First-principles data

AuCd intermetallic (space group R-3m) was studied in revPBE+D3(BJ), where its density of states within about 0.4 eV of the Fermi level equals 0.283 states/eV per atom.
Within DFT-r2SCAN, the neutral oxygen vacancy in rutile-type RhO2 (calculated in a cell of 24 atoms) is found to have a density of states within about 0.4 eV of the Fermi level of 0.597 states/eV per atom.
Within DFT-PBE, the neutral molybdenum vacancy in titanium molybdenum carbide (TiMoC2) (space group R-3m) (calculated in a cell of 28 atoms) is found to have a density of states within about 0.4 eV of the Fermi level of 0.343 states/eV per atom.
Substitutional indium in hexagonal close-packed Ti (on 1 of 36 sublattice sites) was studied in DFT-r2SCAN, where its density of states within about 0.4 eV of the Fermi level equals 1.087 states/eV per atom.
The neutral carbon self-interstitial in rock-salt TaC (space group Fm-3m) (calculated in a cell of 32 atoms) was studied in optB88-vdW, where its density of states within about 0.4 eV of the Fermi level equals 0.290 states/eV per atom.
Within DFT-r2SCAN, CoCu3 intermetallic (space group Cmcm) is found to have a density of states within about 0.4 eV of the Fermi level of 0.574 states/eV per atom, a spin polarisation near the Fermi level of -50.44 % and a largest spin moment on one atom of 1.872 μB.
Na (space group Pm-3n) was studied in PBE+rVV10L, where its density of states within about 0.4 eV of the Fermi level equals 0.478 states/eV per atom.
A neutral Ca-on-La antisite in CaLaCd2 (space group Fm-3m) (32-atom cell) was studied in DFT-r2SCAN, where its density of states within about 0.4 eV of the Fermi level equals 0.643 states/eV per atom.
barium bismuth antimonide (Ba4BiSb) (space group I4mm) was studied in LAK, where its density of states within about 0.4 eV of the Fermi level equals 0.515 states/eV per atom.
Within r2SCAN+rVV10, HfWS2Se2 (space group Pm) is found to have a density of states within about 0.4 eV of the Fermi level of 0.480 states/eV per atom.
Within DFT-r2SCAN, WHfCN (space group P3m1) is found to have a density of states within about 0.4 eV of the Fermi level of 0.361 states/eV per atom.
Within PW91, an iron-on-cobalt substitution (site 3 of 3) in PdCo5 intermetallic (space group P-6m2) (x_Fe = 20%) is found to have a density of states within about 0.4 eV of the Fermi level of 1.015 states/eV per atom, a spin polarisation near the Fermi level of -59.37 %, a net spin moment of the cell of 9.571 μB and a largest spin moment on one atom of 2.631 μB.
Within DFT-r2SCAN, AlGa2PSb2 (space group P3m1) is found to have a density of states within about 0.4 eV of the Fermi level of 0.043 states/eV per atom.
silver subfluoride (Ag2F) (space group P-3m1) was studied in PBEsol+D3(BJ), where its density of states within about 0.4 eV of the Fermi level equals 0.121 states/eV per atom.
Within DFT-PBE, Co3Ti3GeSi2 (space group P31m) is found to have a density of states within about 0.4 eV of the Fermi level of 0.752 states/eV per atom.
Within DFT (LDA), zirconium copper palladium silicide (Zr3Cu2Pd2Si2) (space group Amm2) is found to have a density of states within about 0.4 eV of the Fermi level of 0.476 states/eV per atom.
Within DFT-PBEsol, Hf substituting for Ti (site 3 of 5) in Ti5RuAl10 (space group P4mm) (20% Hf) is found to have a density of states within about 0.4 eV of the Fermi level of 0.513 states/eV per atom.
A tungsten-on-titanium substitution in titanium chromium nitride (Ti2CrN3) (space group P-3m1) (x_W = 25%) was studied in WC, where its density of states within about 0.4 eV of the Fermi level equals 0.477 states/eV per atom, its spin polarisation near the Fermi level equals -0.87 %, its net spin moment of the cell equals 4.34 μB and its largest spin moment on one atom equals 2.200 μB.
InHf2C MAX phase was studied in rev-vdW-DF2, where its density of states within about 0.4 eV of the Fermi level equals 0.268 states/eV per atom.
Within DFT-PBEsol, Ta4C3Si (space group P6_3/mmc) is found to have a density of states within about 0.4 eV of the Fermi level of 0.370 states/eV per atom.
PtPb4 (space group Ccce) was studied in DFT (LDA) (remark: doubtful), where its density of states within about 0.4 eV of the Fermi level equals 0.496 states/eV per atom.
Within DFT-PBE, the (11-20) surface of NiAs-type CrSb (space group P63/mmc) (8.0 Å film) is found to have a density of states within about 0.4 eV of the Fermi level of 0.618 states/eV per atom, a spin polarisation near the Fermi level of 42.55 % and a largest spin moment on one atom of 3.311 μB.
CoNiSi4 (space group I41/amd) was studied in DFT (LDA), where its density of states within about 0.4 eV of the Fermi level equals 0.197 states/eV per atom.
Within WC, a hafnium-on-germanium substitution (next to 6 S) in GeSSe (space group P-3m1) (on 1 of 8 sublattice sites) is found to have a density of states within about 0.4 eV of the Fermi level of 0.226 states/eV per atom.